Simulation summary

Compound; Space group; Case; Method; Remark; Calculated VBM–CBM gap [eV]
CdGeO4Pb; Pmc2_1; -; mBEEF; doubtful: the cell isn't fully relaxed; 0.00
Cu2MnOSe3Sn; Cm; -; PBEsol+DMFT; -; 0.21
Al4Rh3Ru; P4/mmm; keeping the RuCo3Al4 lattice; HISS; -; 0.00
Pb2C; I-4m2; -; PBEsol; -; 0.00